KRbCrF₆ (F-43m); hybrid DFT (HSE06); net magnetic moment 0.22 μB per atom
TaMnGe₄(1 0 0) (C2/m), 12.2 Å thick film; DFT-LDA; net magnetic moment 0.20 μB per atom